Simulation summary

* scandium sesquiselenide (Sc2Se3) (space group Pnma, No. 62), biaxial ε∥ = +4.5%, (001) plane: HSE06 hybrid DFT theoretical minimum direct band gap 1.002 eV, strain energy per atom 33.11 meV per atom, mean in-plane stress σ∥ (positive = tensile) 5.000 GPa; vs experiment: unstrained Sc2Se3 (Fddd): band gap = 2.13 eV
* RbMgAgTe2 (space group I-4m2, No. 119), -1% strain applied along the [001] axis: GW (G₀W₀@HSE06) theoretical minimum direct band gap 2.844 eV
* In2BP3 (space group I-4m2, No. 119): HSE06 hybrid DFT theoretical minimum direct band gap 1.052 eV
* Sr2LaNbO6 (space group R-3), on the lattice of Ba2LaNbO6: HSE06 hybrid DFT theoretical minimum direct band gap 4.836 eV
* K3Ag3Sb2 (space group R-3m, No. 166): DFT (PBEsol) theoretical minimum direct band gap 1.088 eV
* germanous oxide (GeO) (space group Imm2, No. 44), at 4 GPa: r2SCAN meta-GGA theoretical minimum direct band gap 2.167 eV
* MgHg5ZnTe7 (space group R3m, No. 160): HSE06 hybrid DFT theoretical minimum direct band gap 0.403 eV
* MgHgZnS3 (space group Imm2, No. 44): HISS+SOC theoretical minimum direct band gap 2.705 eV